formula; system; method; remark; d_min(N–Mo), adsorbate N to surface Mo [Å]; largest N-H bond length inside the adsorbate [Å]
NH2 on Mo(321) at an initial Cp coverage of 2.4 nm⁻²; 1.67 nm² cell; rev-vdW-DF2; the layer rearranges into a lower form than its reference; 2.15; 1.03